First-principles data

InCu2BSe4 (No. 82) by HSE => calculated least direct gap 1.76 eV, calculated band gap with spin-orbit coupling 1.67 eV